With r²SCAN+rVV10, we obtain for an unsupported (112) nanosheet comprising 8 cationic layers of t-HfO2 (P42/nmc) (ε∥ = -3% (biaxial), both faces clean, (hkl) in the 3.6 × 3.6 × 5.2 Å setting) (remark: not checked against measurements; it may have no barrier to the lower form; only metastable; the k-mesh can miss a band edge) an ionisation energy (mean of both faces) of 5.98 eV, an electron affinity (mean of both faces) of 2.36 eV and a computed band gap (counting any surface states) of 3.62 eV.

Calculations on a slab model of the orthorhombic Pca21 ZrO2 (001) surface (free-standing, 6 cation layers) (1 by 2 cell, polar axis c, positive face takes up 2 OH⁻ and negative face an equal number of H⁺ per 53 Å² cell) with one-shot HSE06 on r²SCAN+rVV10 orbitals and geometries (remark: not checked against measurements; sensitive to the arrangement of H; the k-mesh can miss a band edge) yield an ionisation energy (polarization's positive face) of 7.55 eV, an ionisation energy (polarization's negative face) of 6.64 eV, an electron affinity (polarization's positive face) of 2.22 eV, an electron affinity (polarization's negative face) of 1.30 eV and a computed band gap (counting any surface states) of 5.34 eV.

Calculations on a free-standing (011) film of 8 cation layers cut from monoclinic (P21/c) Hf0.5Zr0.5O2 (Hf and Zr in alternate planes, with 2 × (O replaced by 2 F) on each face per 38 Å² cell) with one-shot HSE06 on r²SCAN+rVV10 orbitals and geometries (remark: not checked against measurements; the k-mesh can miss a band edge) yield an ionisation energy (mean of both faces) of 10.41 eV, an electron affinity (mean of both faces) of 4.83 eV and a computed band gap (counting any surface states) of 5.59 eV.